Within r²SCAN+D3(BJ), a sheet of Li2SeI6 (R-3) (1 layer) is found to have a ΔE_f of -0.78 eV per atom.
Within r²SCAN, the (010) surface of SrAgBi (Pnma) (9.9 Å film) (remark: doubtful: the gap is so narrow that the bands may be crossed or inverted) is found to have a calculated lowest direct band-gap energy E_dir of 0.061 eV.